Simulation summary

intermediate in the aqueous cleavage of the Si-O bond of SiH2(SiH3)-OH (a cluster model of silicon) by acid hydrolysis with H3O⁺, 3 further explicit waters, etchant at 1 mol/L, associative path; at this point: adduct / ωB97M-V/SMD//B3LYP-D4 / WBI(Si–O_leaving) 0.18 / charge of the central Si in Knizia's intrinsic atomic orbital scheme 0.80 e / net atomic charge of the leaving O from IAO population analysis -0.73 e
AlAs (F-43m) at a substitutional C doping level of 3.4×10²⁰ cm⁻³ (Al-site dopant fraction x = 1.56%), non-SOC calculation, ordered array of neutral impurities, host at its undoped r2SCAN lattice constants / TASK on r2SCAN geometries (remark: not checked against measurements) / VBM shift upon doping, with host-core alignment 0.016 eV / spectral weight retained by the valence band edge 99 % / C character of the VBM 0.3 % / valence band edge spin splitting (minority minus majority) 0.009 eV / doping-induced conduction band edge shift (aligned at the host cores) -0.018 eV / conduction-band-edge spectral weight after doping 93 %
rutile TiO2 with 1 Lu for Ti and 1 F for O in 16 formula units, lowest arrangement found, stress-free, space group Cm, the ideal rutile cell's axes a ≤ b / r2SCAN+rVV10 (remark: not checked against measurements; the rutile cell can't hold a distortion that may lower it; the cell is polar, so this may be a frozen ferroelectric's response; undoped rutile TiO2 comes out much too soft; includes local shifts around the defects) / point-charge polarization with formal ionic charges 3.2 μC/cm2
the sublimation Er2(C2H12B2N)6(s) → Er2(C2H12B2N)6(g) (C2H12B2N has SMILES [BH3-][N+]([BH3-])(C)C), molecular crystal, space group Pna21, 4 formula units per primitive cell, an ordered model of a disordered crystal / r2SCAN+rVV10//rev-vdW-DF2 (remark: the same calculation in rev-vdW-DF2 missed its lab check on differences between like compounds) / static sublimation energy without vibrational contributions 197.9 kJ mol⁻¹ / estimated sublimation enthalpy ΔH_sub at 298 K (static ΔE_sub − 2RT) 192.9 kJ mol⁻¹
wurtzite-phase Al0.67Sc0.33N(0001) layer between two platinum (111) contacts held at the same potential, N = 8 cation planes, ordered alloy, minority cation in zigzag chains, fcc Pt strained to the film, abrupt monodomain model, Hf in all outermost cation sites at the top interface, polarization directed toward the bottom interface / PBEsol on r2SCAN+rVV10 geometries (remark: not checked against measurements) / electric field across the film thickness (negative when opposing the polarisation) -2.9 MV/cm
indium(III) oxide (Ia-3, #206), bixbyite-type, [111] tensile loading, all other stress components relaxed / r2SCAN / strain energy at 13.3% tensile strain 96.8 meV/atom / strain energy at 15% tensile strain 115.7 meV/atom / strain energy at 17.5% tensile strain 142.2 meV/atom
β-Si3N4(0001) with 6.0 NH2 and 6.0 NH per nm², band of the N-H stretch of hydrogen-bonded NH2 bonded to Si (one mode per cell) at the reacting site after the step N-HfCl2(NH2)* + NH3 → N-HfCl(NH2)2* + HCl (earlier: HfCl4 binds at N-H and loses Cl as HCl, then NH3 replaces the grafted group's Cl with NH2, releasing HCl), 1.5 nm² cell / PBEsol (remark: such values missed their lab check in r2SCAN+rVV10; the product may have lower forms) / harmonic wavenumber 3034 cm⁻¹
O-deficient, Al-doped monoclinic Hf0.75Zr0.25O2 (P21/c), 6.25% of cation sites holding Al and 1.56% of O sites empty for charge neutrality, fully relaxed, single Hf23Zr7Al2O63 SQS / r2SCAN (remark: not checked against measurements) / relative energy with respect to the ferroelectric Pca2_1 phase -55.4 meV per formula unit
amorphous InGaZnO4 quenched at 270 K/ps, O atom (neighbours Ga at 1.90 Å (which has 4 O), Ga at 1.91 Å (4 O), Zn at 2.11 Å (5 O), In at 2.27 Å (5 O)), pristine, quenched model 7, 1 eV broadening, energies calibrated against the measured ZnO peak / LAK with a full core hole on r2SCAN geometries (remark: such values missed their lab check; a learned potential made the glass) / photon energy at which the O K-edge absorption cross section first reaches 0.25 Mb 532.41 eV / centre of gravity of the oxygen K-edge X-ray absorption spectrum over 528–548 eV 538.59 eV / 1st peak energy in O K-XANES (of 3 peaks) 535.2 eV / energy position of oxygen K-edge XANES peak 2 of 3 536.8 eV / E_peak (O K-edge absorption, peak 3 of 3) 538.5 eV
a Si vacancy near the interface of Si3N4 on Si(001), 5.4 Å into the Si from interface 1, at a site bonded to 4 Si / HSE06 (remark: one site in one model) / net spin magnetic moment in charge state +1 1 Bohr magnetons / nearest Si–Si spacing across the vacancy for q = +1 2.75 Å / maximum on-site spin moment from Hirshfeld partitioning, on Si, charge state +1 0.25 Bohr magnetons
amorphous indium gallium zinc oxide with an atomic ratio of In:Ga:Zn = 3:2:1, In atom (bonded to 6 O at 2.10 to 2.43 Å), melt-quench model no. 7, without defects / r2SCAN with semicore states (remark: such values missed their lab check, which had only other elements; a learned potential made the glass) / ¹¹⁵In NMR quadrupolar coupling parameter C_Q 325 MHz
polar orthorhombic (Pca21) HfO2 with Eu on 18.8% of the cation sites and compensating vacancies on 4.69% of the O sites, stress-free, one quasi-random Hf26Eu6O61 cell / r2SCAN (remark: not checked against measurements; the polar phase is strongly distorted; a more distorted form of the stress-free polar phase is lower) / B_VRH 183 GPa / Hill average of the shear modulus, μH 72 GPa
GaAlSb2 (P-4m2, #115), C dopant on an Al site, ordered alloy / G₀W₀@r2SCAN + r2SCAN+rVV10 relaxation energies (remark: spin-orbit coupling matters here, and is left out; a charge may not be stable; not converged with the cell's size; not checked against measurements) / acceptor ionization energy (0/-1) 1.07 eV
a bilayer of SnSSe (S-Sn-Se from the bottom) on SnS2 in AbC AcB stacking, sites lettered from the bottom, anions in capitals, strained to a common lattice / rev-vdW-DF2 (remark: not checked against measurements; sensitive to the choice of valence shells) / interlayer distance between facing atomic planes 2.916 Å
α-quartz silicon dioxide (P3_221, #154), Tc dopant on a Si site, total spin moment of 4 μB in the -1 charge state and 3 μB in the -2 charge state / r2SCAN / ΔQ in the one-dimensional configuration coordinate diagram (-1/-2) 3.58 amu^½ Å / largest atomic displacement between the -1 and -2 charge states 0.41 Å
amorphous indium gallium zinc oxide with an atomic ratio of In:Ga:Zn = 5:1:6, Zn atom (with a share of the trapped electrons; neighbours O at 2.00, 2.24 and 2.26 Å; H at 1.67 Å; nearest metal Zn at 2.46 Å; 1.67 Å from the defect) at an O vacancy with one H 2.7 Å away (charge -1; as H on metal; the missing O was bonded to 1 In and 3 Zn; the metals nearest to the vacant site are Zn at 1.6 Å, Zn at 1.8 Å, In at 2.0 Å, Zn at 2.2 Å and Zn at 3.1 Å) / r2SCAN ΔSCF (remark: not checked against measurements; a learned potential made the glass; it may ionize in a larger cell; metals trap two of the electrons, and in HSE06 such forms are almost never as stable as charge +1; without the cell's charged background, about 0.2 eV higher per unit of positive charge) / Zn 2p XPS binding energy shift vs. the mean over Zn atoms in the defect-free film -0.33 eV
quartz-type germania, complex formed by a vacant O site and a S dopant on an O site, in the energetically most favorable arrangement on its migration route / DD-r2SCAN (remark: a rival form or path lies close; depends on the cell's size; not checked against measurements) / lowest principal elastic dipole moment at charge +2 and EF = Ev (positive sign: defect expands the lattice) -10.6 eV / middle eigenvalue of the elastic dipole tensor, charge state +2, EF at the valence band maximum (positive for lattice expansion) 2.6 eV / elastic dipole tensor, max. principal value (q = +2, EF at VBM, > 0 for expansion) 6.9 eV
HF-induced splitting of SiF3-N(CH3)2 (SiCN model cluster) at its Si–N bond with H3O⁺ as co-reactant under aqueous conditions, associative mechanism, 3 additional explicit waters, preformed etchant complex at 1 mol/L / ωB97M-V/SMD//B3LYP-D4 (remark: this method missed its lab check; the change with temperature is unreliable; ωB97M-V's Si-N barriers are far below those from measured etch rates) / Gibbs free energy barrier at 80 °C (largest rise from the reactants or any preceding minimum) 69.8 kJ mol⁻¹ / log10 of the per-bond transition state theory rate in s⁻¹ at 80 °C with 1 M preformed etchant complex 2.5
zinc blende AlN co-doped with 2.08% Li and 4.17% Ti on the cation sites, fully relaxed, single Al45Ti2LiN48 SQS / PBEsol (remark: not checked against measurements) / energy relative to the wurtzite phase 54.8 meV per formula unit
ferroelectric orthorhombic hafnia, C dopant on an O site, O site in a shell of 4 Hf, mean radius 2.18 Å, charge states +2 and +1 with net moments of 0 μB and 1 μB respectively, the +2 state being metastable / r2SCAN (remark: such values missed their lab check) / relaxation energy in charge state +2, from the equilibrium geometry of charge state +1 1.23 eV / SHR in charge state +2, from the geometry of charge state +1 38 / effective phonon energy ħΩ in charge state +2, along the +2/+1 configuration coordinate 27 meV / relaxation energy in charge state +1, from the equilibrium geometry of charge state +2 1.34 eV / SHR in charge state +1, from the geometry of charge state +2 40 / effective phonon energy ħΩ in charge state +1, along the +2/+1 configuration coordinate 29 meV
the aqueous oxidation of the Ge-Ge bond of Ge(OH)3-GeH3 (a cluster model of germanium) by H2O2 with HF, 3 further explicit waters, etchant at 1 mol/L, its parts already together, multistep oxidation / PBE0-D3(BJ)/SMD//B3LYP-D4 (remark: this method missed its lab check; the change with temperature is unreliable; B3LYP-D4 and ωB97M-V disagree, so the saddle may be misplaced; ωB97M-V's barriers for Ge and SiGe are far above those from measured etch rates) / log10 of the per-bond transition state theory rate in s⁻¹ at 80 °C with 1 M preformed etchant complex -6.8
InAl3As4 (P-43m, #215), Sn dopant on an Al site, ordered alloy, chemical potentials referenced to the elemental phases / r2SCAN with HSE06 band edges (remark: not checked against measurements) / defect formation energy at mid-gap 1.34 eV / preferred defect charge q with the electron chemical potential at mid-gap 1 e
reaction MoO(Cp)* → Mo(Cp)* + O* on Mo(321) / harmonic transition-state theory on optB88-vdW//rev-vdW-DF2 (remark: the same calculation in rev-vdW-DF2 missed its lab check on barriers; an adsorbate's ring lies on the surface, and has nearly left its metal) / log₁₀ of the forward rate constant kf (s⁻¹) at 200 °C 7.9 / log₁₀ of the forward rate constant kf (s⁻¹) at 300 °C 8.8 / log₁₀ of the forward rate constant kf (s⁻¹) at 400 °C 9.4
Pd2Si (P-62m), Nb migration by the vacancy mechanism, on Pd's site, paired with a vacancy of Pd / r2SCAN / q_Bader(Nb) at the transition state 1.19 e / local magnetic moment on Nb in the transition state 0 Bohr magnetons / transition-state relaxation volume 5.7 Å³ / shortest Nb-Si interatomic distance at the saddle point 2.57 Å / shortest Nb-Pd interatomic distance at the saddle point 2.80 Å
β-gallium(III) oxide, complex formed by a Ge dopant on a Ga site and a Be dopant on a Ga site, charge +1, spin 1/2, on the Ga site with 4 O at a mean 1.84 Å and the Ga site with 4 O at a mean 1.84 Å, about C1 symmetry, nucleus: Be with 4 O at 1.60 to 1.90 Å, part of the defect, 1.9 Å from the atom with the most spin / DD-PBE0 on HSE06 geometries / isotropic ⁹Be HFCC a_iso 2.47 MHz / axial component b of the beryllium-9 hyperfine tensor (A∥ = A_iso + 2b) -1.15 MHz / e²qQ/h (⁹Be) 1.11 MHz / Voronoi spin population of the atom -0.006 electrons
reaction AlH3(N(CH3)3)* → AlH3* + N(CH3)3* on Al-terminated γ-TiAl(110) precovered with 6.6 I per nm², 1.37 nm² surface supercell / rev-vdW-DF2 (remark: this method missed its lab check on clean surfaces' barriers; the layer rearranges into a higher form than its reference, and a lower one may exist; it may split as it lands; the surface itself rearranges; may include a further rebuilding of the surface; no saddle, and the path may rise further) / energy barrier of the proposed pathway from the adsorbed reactant 1.08 eV
molybdenum diffusion along the coincidence-site-lattice interface between iridium (111) and titanium-terminated TiN(111), 16:13 lattice match, 13.9° rotation, strains of 0.8% and 0.8% in TiN / r2SCAN (remark: this method missed its lab check; an idealized interface; metastable, as the host can rebuild around the defect) / segregation energy relative to the most stable site in bulk Ir (negative = favourable) 0.22 eV
hydrogen-terminated Si0.5Ge0.5 (100) in the 2×1 reconstruction with singly capped dimer atoms, recoil ejection of GeH from the surface, individual trajectory after a 9.832 eV surface-normal kick toward the vacuum on GeH as a whole, linked to the slab by 3 Ge–Si bonds, its Ge located 1.49 Å below the uppermost atom, 1.22 nm² cell at 0 K / r2SCAN molecular dynamics / spin magnetic moment within the atom-centered spheres of the GeH at 113.13 fs into the trajectory 0.11 Bohr magnetons / spin magnetic moment within the atom-centered spheres of the GeH at 141.83 fs into the trajectory 0.24 Bohr magnetons / spin magnetic moment within the atom-centered spheres of the GeH at 176.63 fs into the trajectory 0.28 Bohr magnetons
bare (0001) face of alpha-phase Al2O3, reaction Al* + 3 HCl(g) + CH3CN(g) → Al vacancy holding 3 H + AlCl3(CH3CN)(g) at a top Al atom (originally bonded to 3 O), surface unit cell of 1.37 nm² / rev-vdW-DF2//r2SCAN+rVV10 (remark: not checked against measurements) / overall reaction energy per atom removed -2.40 eV
[La(C3H2O4)2(H2O)7]⁻(aq), tricapped trigonal prismatic, singlet, ligand bound by 2 carboxyl O; ligand, in any protonation state: malonate / ωB97M-V/SMD//B3LYP-D4 with no outer waters / IAO net charge q(La) 1.64 e / mean intrinsic atomic orbital charge per malonate ligand -1.53 e / average net charge per water ligand from IAO population analysis 0.06 e / most positive H atomic charge (IAO) 0.420 e
intragranular diffusion of Zr in bulk Ru / RPBE (remark: the same calculation in r2SCAN missed its lab check) / Zr_Ru–V_Ru pair migration barrier 2.16 eV
amorphous indium gallium zinc oxide with an atomic ratio of In:Ga:Zn = 1:1:2, O atom (bonded to 2 In and 2 Zn; 3.64 Å from the defect) at interstitial H (charge -1; as a hydroxyl; nearest metals Zn at 2.4 Å, In at 2.6 Å, In at 2.7 Å, Ga at 2.9 Å and Zn at 2.9 Å) / HSE06 on r2SCAN geometries (remark: such values missed their lab check; a learned potential made the glass; it may ionize in a larger cell; metals trap two of the electrons, and in HSE06 such forms are almost never as stable as charge +1; includes a lasting rearrangement of the glass; the sign means little, as η is near 1) / ¹⁷O quadrupolar coupling constant C_Q 1.60 MHz